Compound  Symmetry  System  Method  Remark  Surface energy γ [J/m^2]
LuLa₃BaSi₃O₁₃  P6₃, No. 173  (0001) surface plane  DFT (r2SCAN)  may be polar  1.10